{"formula": "protonolysis reaction Ta(CH₃)(OH)₂Cl₂(g) + H₂O(g) → Ta(OH)₃Cl₂(g) + CH₄(g)", "xc": "transition-state theory with Eckart tunneling on ωB97M-V//ωB97X-D3(BJ)", "remark": "this method missed its lab check on rates", "log10 of the reaction probability per collision (100 °C, high-pressure limit)": -7.0, "log10 of the reaction probability per collision (200 °C, high-pressure limit)": -6.5, "log10 of the reaction probability per collision (300 °C, high-pressure limit)": -6.2, "log10 of the reaction probability per collision (400 °C, high-pressure limit)": -5.9}